At the r²SCAN+D4 level, GeSiTe3 in P-31m, trigonal shows a calculated density of 5.49 g/cm^3, an energy above the lowest-energy combination of other phases of 15 meV atom⁻¹ and a total density of states (TDOS) at E_F of 0.47 per eV per atom.

At the DFT (r2SCAN) level, BAsO3 in Pna21 shows a calculated density of 2.80 g/cm^3, an energy above the lowest-energy combination of other phases of 25 meV atom⁻¹ and an E_coh of 5.40 eV atom⁻¹.

According to DFT (r2SCAN), NiS in Fm-3m, cubic has a calculated density of 5.37 g/cm^3, an energy above the lowest-energy combination of other phases of 37 meV atom⁻¹ and an E_coh of 4.25 eV atom⁻¹. When NiS (phase not stated) is measured, the density is 5.5 g/cm³ (298 K, hexagonal) and the cohesive energy is 797 kJ/mol (heats of formation).

At the DFT (r2SCAN) level, SmNi2Si2 in I4/mmm, tetragonal shows a calculated density of 7.06 g/cm^3 and a total density of states (TDOS) at E_F of 0.603 per eV per atom.

According to r²SCAN+rVV10, ThPtBi in F-43m, cubic has a calculated density of 12.95 g/cm^3, an energy above the lowest-energy combination of other phases of 160 meV atom⁻¹, an E_coh of 5.93 eV atom⁻¹ and a total density of states (TDOS) at E_F of 1.07 per eV per atom.

According to DFT (r2SCAN), Bi2Si2O7 in P2_1/c, monoclinic has a calculated density of 6.22 g/cm^3, an energy above the lowest-energy combination of other phases of 48 meV atom⁻¹ and an E_coh of 5.32 eV atom⁻¹.

According to DFT (r2SCAN), CuWMoO7 in P-1, triclinic has a calculated density of 5.76 g/cm^3, an energy above the lowest-energy combination of other phases of 54 meV atom⁻¹ and an E_coh of 5.60 eV atom⁻¹.

According to DFT (r2SCAN), YInTe3 in Fddd, orthorhombic has a calculated density of 5.48 g/cm^3, an energy above the lowest-energy combination of other phases of 92 meV atom⁻¹ and an E_coh of 3.65 eV atom⁻¹.